* K₃NbO₄ [I4/mmm, No. 139]: HSE06 volume 16 Å³ per atom
* ordered Mg₀.₅Cd₀.₅SiP₂ [I4̄, No. 82]: LDA calculated smallest direct gap 1.306 eV
* CuTl₂PSe₂ [I4̄m2, No. 119]: r²SCAN (remark: without LO-TO splitting) top optical phonon 269 cm⁻¹
* CaAl₂O₄ [P2₁/m, No. 11], uniaxial strain ε = +1.2% along [100]: r²SCAN longest distance from O to its first shell of neighbours 2.008 Å, mean transverse strain -0.199 %
* BaAlGaPo₄ [I222, No. 23]: r²SCAN+rVV10 energy of formation -0.7 eV per atom
* ordered ScSi₀.₅Ge₀.₅S₃ [R3, No. 146]: DD-RSH-CAM calculated band gap 2.4 eV
* Li₄Ag₃AuS₄ [C2/m, No. 12]: GGA-PBEsol static permittivity 9
* TiNbCAs [P6₃mc, No. 186]: HSE06 density of states within about 0.2 eV of the Fermi level 0.191 states/eV per atom